Simulation summary

When an ordered monolayer of the silanetriol C10H7F17O3Si (O-H* + R-Si(OH)3 → O-Si(OH)2R* + H2O, R = 1H,1H,2H,2H-perfluorodecyl) on 4H-polytype SiC(0001) with every topmost Si atom bearing one OH (grafting density 2.44 molecules/nm², 1 per simulation cell) is calculated with rev-vdW-DF2 (remark: not checked against measurements; on the hexagonally stacked one of this polytype's two terraces; the silanes aren't cross-linked), the SAM formation energy per molecule vs the unfunctionalized surface and gas-phase precursor (negative if exothermic) is -1.35 eV and the area-normalised energy of reaction between the uncoated substrate and the vapour (negative when exothermic) is -3.3 eV/nm².
When an ordered monolayer of the aminosilane C10H12F5NSi (O-H* + R-SiMe2(NMe2) → O-SiMe2R* + HNMe2, R = pentafluorophenyl) on hydroxylated (0001) surface of α-Al2O3 with a bridging OH coverage of 15.3 per nm² (grafting density 2.56 molecules/nm², 2 per simulation cell) is calculated with BEEF-vdW on rev-vdW-DF2 geometries (remark: not checked against measurements), the SAM formation energy per molecule vs the unfunctionalized surface and gas-phase precursor (negative if exothermic) is 0.13 eV.
When an ordered monolayer of the phosphonic acid C7H9O3P (R-PO(OH)2 → RPO3H* + H*, R = benzyl, H* on a surface anion) on pristine AlN(10-10) (grafting density 3.24 molecules/nm², 1 per simulation cell) is calculated with rev-vdW-DF2 (remark: not checked against measurements; protons moved, so the layer isn't quite the equation's product), the SAM formation energy per molecule vs the unfunctionalized surface and gas-phase precursor (negative if exothermic) is -6.91 eV and the area-normalised energy of reaction between the uncoated substrate and the vapour (negative when exothermic) is -22.4 eV/nm².
We ran rev-vdW-DF2 on an ordered monolayer of the phosphonic acid C12H11O3P (R-PO(OH)2 → RPO3H* + ½ H2, R = biphenyl-4-yl) on pristine (111) facet of Ag (grafting density 4.63 molecules/nm², 2 per simulation cell) (remark: not checked against measurements) and found that its SAM formation energy per molecule vs the unfunctionalized surface and gas-phase precursor (negative if exothermic) is -1.74 eV, its area-normalised energy of reaction between the uncoated substrate and the vapour (negative when exothermic) is -8.0 eV/nm² and its φ (uncoated substrate) is 4.78 eV.
When an ordered monolayer of the alkyne C10H18 (R-C≡CH → RCC* + ½ H2, R = octyl) on bare Pt(111) (3.75 molecules per nm², 1 per cell) is calculated with rev-vdW-DF2 (remark: not checked against measurements), the SAM formation energy per molecule vs the unfunctionalized surface and gas-phase precursor (negative if exothermic) is -1.89 eV, the area-normalised energy of reaction between the uncoated substrate and the vapour (negative when exothermic) is -7.1 eV/nm² and the φ (uncoated substrate) is 5.99 eV.
When an ordered monolayer of the aminosilane C10H12F5NSi (O-H* + R-SiMe2(NMe2) → O-SiMe2R* + HNMe2, R = pentafluorophenyl) on α-SiO2(0001) (quartz) bearing 9.7 geminal Si-OH groups per nm² (grafting density 1.95 molecules/nm², 2 per simulation cell) is calculated with optB88-vdW on rev-vdW-DF2 geometries (remark: not checked against measurements), the SAM formation energy per molecule vs the unfunctionalized surface and gas-phase precursor (negative if exothermic) is -1.10 eV.
When an ordered monolayer of the phosphonic acid C8H19O3P (R-PO(OH)2 → RPO3* + H2, R = octyl) on pristine RuAl(110) (grafting density 3.19 molecules/nm², 2 per simulation cell) is calculated with rev-vdW-DF2 (remark: not checked against measurements; r2SCAN+rVV10's magnetism here may be an artefact; the molecules pull a cation off the surface, and may etch it), the SAM formation energy per molecule vs the unfunctionalized surface and gas-phase precursor (negative if exothermic) is -3.15 eV and the area-normalised energy of reaction between the uncoated substrate and the vapour (negative when exothermic) is -10.0 eV/nm².
We ran BEEF-vdW on rev-vdW-DF2 geometries on an ordered monolayer of the phosphonic acid C10H6F17O3P (R-PO(OH)2 → RPO3H* + ½ H2, R = 1H,1H,2H,2H-perfluorodecyl) on pristine (0001) facet of Ru (grafting density 3.17 molecules/nm², 2 per simulation cell) (remark: not checked against measurements) and found that its SAM formation energy per molecule vs the unfunctionalized surface and gas-phase precursor (negative if exothermic) is -2.30 eV and its φ (uncoated substrate) is 5.23 eV.
We ran optB88-vdW on rev-vdW-DF2 geometries on an ordered monolayer of the thiol C11H25NS (R-SH → RS* + ½ H2, R = 11-aminoundecyl) on pristine (0001) facet of Co (grafting density 5.44 molecules/nm², 2 per simulation cell) (remark: not checked against measurements) and found that its SAM formation energy per molecule vs the unfunctionalized surface and gas-phase precursor (negative if exothermic) is -3.00 eV.
We ran BEEF-vdW on rev-vdW-DF2 geometries on an ordered monolayer of the amine C6H7N (R-NH2 → RNH2*, R = phenyl) on unpassivated (110) face of rutile-structured TiO2 (grafting density 5.23 molecules/nm², 2 per simulation cell) (remark: not checked against measurements; sensitive to the slab's thickness; not every molecule is bonded to the surface) and found that its SAM formation energy per molecule vs the unfunctionalized surface and gas-phase precursor (negative if exothermic) is -0.84 eV.
We ran BEEF-vdW on rev-vdW-DF2 geometries on an ordered monolayer of the sulfonic acid C18H38O3S (R-SO3H → RSO3* + ½ H2, R = octadecyl) on pristine (111) facet of Al (grafting density 4.15 molecules/nm², 2 per simulation cell) (remark: not checked against measurements; a thicker slab binds a little more weakly) and found that its SAM formation energy per molecule vs the unfunctionalized surface and gas-phase precursor (negative if exothermic) is -3.03 eV.
When an ordered monolayer of the alcohol C10H5F17O (R-OH → RO* + H*, R = 1H,1H,2H,2H-perfluorodecyl, H* on a surface anion) on pristine MgO(100) (grafting density 3.25 molecules/nm², 2 per simulation cell) is calculated with rev-vdW-DF2 (remark: not checked against measurements; protons moved, so the layer isn't quite the equation's product), the SAM formation energy per molecule vs the unfunctionalized surface and gas-phase precursor (negative if exothermic) is -1.50 eV and the area-normalised energy of reaction between the uncoated substrate and the vapour (negative when exothermic) is -4.9 eV/nm².